Calculated properties

[r2SCAN] Zn2InPN4 [Pmn21]: gap slope with pressure = 31.4 meV/GPa, calculated gap slope with log volume = -5.65 eV, calculated least direct gap slope with log volume = -5.65 eV, hydrostatic bulk modulus = 180 GPa
[r²SCAN+U] double perovskite Pr2CoTiO6: hole mass (at 9° from the normal to the ab plane) = 3.3 m_e, hole mass (along b) = 7.7 m_e, hole mass (at 9° from a) = 12 m_e
[r2SCAN] Nb2Ni2GeSi [Pmc21, #26]: unscreened plasma energy of free electrons = 2.53 eV, least unscreened plasma energy over polarisations = 2.05 eV, lowest plasmon = 20.55 eV, sunlight absorbed by an opaque piece = 47 %, daylight through a 10 nm film = 21 %, width of hyperbolic range = 0.00 eV
[r2SCAN] o-ZrRuP: colour CIELAB (L*) = 76, colour CIELAB (a*) = 4, colour CIELAB (b*) = 1, colour CIELAB (C*) = 4